DFT results

## WSeTe in P-3m1, sheet, 4 layers
rev-vdW-DF2 results
ionisation energy: 4.37 eV

## monoclinic Ga2 In2 S1 Se3 in Cm, #8, atomically thin sheet, 2 layers thick
PBE+D3(BJ) results
remark: doubtful
ionisation energy: 5.94 eV

## rhombohedral Au1 La1 O2 in R-3m, #166, (11-20) surface plane, 3.9 Å thick film
HSE03 results
ionisation energy: 5.72 eV

## trigonal Mo1 S1 Se1 in P-3m1, #164, atomically thin sheet, 2 layers thick
PBE+D3(BJ) results
ionisation energy: 5.77 eV

## GdScO3 in Pnma, (100) surface, 5.8 Å film
GGA-PBE results
ionisation energy: 5.54 eV

## Sc2AlN3 in I4/mmm, (001) surface, 13.1 Å film
GGA-PBE results
ionisation energy: 3.10 eV

## orthorhombic Ge1 Se2 Sn1 in Pmc21, #26, atomically thin sheet, 2 layers thick
SCAN results
remark: doubtful
ionisation energy: 4.97 eV

## orthorhombic tridymite (silicon dioxide) in C2221, #20, (110) surface plane, 4.4 Å thick film
DFT-LDA results
ionisation energy: 8.66 eV
experimental value: SiO2 (amorphous): ionisation energy = 9.4 eV

## monoclinic S3 Se1 Zn4 in Cm, #8, (010) surface plane, 9.6 Å thick film
DFT-LDA results
ionisation energy: 6.05 eV

## Cu2S in P43212, (001) surface, 10.4 Å film
HSE results
ionisation energy: 5.27 eV

## tetragonal In3 P2 Sb1 in I-4m2, #119, (100) surface plane, 10.8 Å thick film
DFT-LDA results
ionisation energy: 4.86 eV

## Bi1 Sb1 Se2 Te1, atomically thin sheet
GGA-PBEsol results
ionisation energy: 5.61 eV

## rocksalt lead(II) telluride in Fm-3m, #225, (110) surface plane, 9.3 Å thick film
GGA-PBE results
ionisation energy: 4.79 eV
experimental value: PbTe (Fm-3m): ionisation energy = 5 eV (sum of gap and electron affinity)

## wurtzite zinc sulphide in P63mc, #186, (10-10) surface plane, 13.1 Å thick film
GGA-PBEsol results
ionisation energy: 5.96 eV
experimental value: ZnS (phase not stated): ionisation energy = 7.6 eV

## rhombohedral Cu3 In1 O2 in R-3m, #166, (0001) surface plane, 13.0 Å thick film
r²SCAN results
ionisation energy: 4.38 eV

## trigonal As1 Bi1 Ga1 In1 in P3m1, #156, (11-20) surface plane, 4.3 Å thick film
HSE03 results
ionisation energy: 5.16 eV

## rhombohedral Bi2 Ge1 Te4 in R3m, #160, atomically thin sheet, thickness 1 layer
PBEsol0 results
remark: doubtful
ionisation energy: 6.01 eV

## BeZnO2 in I-42d, (110) surface, 6.1 Å film
GGA-PBE results
ionisation energy: 6.24 eV

## wurtzite AlN in P63mc, (11-20) surface, 9.4 Å film
vdW-DF-cx results
ionisation energy: 5.89 eV
experimental value: AlN (P63mc): ionisation energy = 9.5 eV (air-exposed epitaxial film, unchanged after sputter and anneal, synchrotron ARUPS)

## cadmium telluride (CdTe), (110) surface slab, ca. 9 Å thick, outermost tellurium exchanged for sulfur
GGA-PBEsol results
ionisation energy: 5.54 eV

## rocksalt zinc(II) oxide in Fm-3m, #225, (001) surface plane, 6.4 Å thick film
GGA-PBEsol results
ionisation energy: 5.14 eV
experimental value: ZnO (P63mc): ionisation energy = 7.3 eV (n-type, photoelectric emission)

## monoclinic Al1 Ga1 N6 Sc4 in C2/m, #12, (010) surface plane, 9.2 Å thick film
r2SCAN+D3(BJ) results
ionisation energy: 3.51 eV

## tetragonal thallium gallium telluride (TlGaTe2) in I4/mcm, #140, (101) surface plane, 10.5 Å thick film
GGA-PBE results
ionisation energy: 4.62 eV

## Hf1 S6 Sn1 Zr1, atomically thin sheet
GGA-PBEsol results
ionisation energy: 6.50 eV

## rhombohedral yttrium orthoaluminate (YAlO3) in R-3c, #167, (11-20) surface plane, 5.3 Å thick film
RPBE results
ionisation energy: 5.98 eV

## SbGaSe2Te in R3m, sheet, 1 layer
revPBE+D3(BJ) results
remark: doubtful
ionisation energy: 4.31 eV

## trigonal tellurium (Te) in P3121, #152, (0001) surface plane, 6.0 Å thick film
GGA-PBEsol results
ionisation energy: 5.41 eV
experimental value: Te (P3121): ionisation energy = 4.9 eV (photoemission threshold)

## Ga2 S1 Se1, neutral Ga-site vacancy (next to 1 Ga and 3 S) in a sheet, 36 atoms per supercell
HSE06+D3(BJ) results
remark: doubtful
ionisation energy: 6.51 eV

## trigonal Pb2 S1 Se1 in P3m1, #156, (11-20) surface plane, 4.2 Å thick film
optB88-vdW results
ionisation energy: 4.85 eV

## h-magnesia, (0001) surface plane, 12.7 Å thick film
revPBE+D3 results
ionisation energy: 5.29 eV
experimental value: MgO (Fm-3m): ionisation energy = 6.7 eV (MIES)

## WMoSe4 in C2/m, sheet, 1 layer
HSE06@PBE results
ionisation energy: 5.34 eV

## trigonal Mg2 O3 Zn1 in P-3m1, #164, (10-10) surface plane, 7.8 Å thick film
GGA-PBE results
ionisation energy: 4.14 eV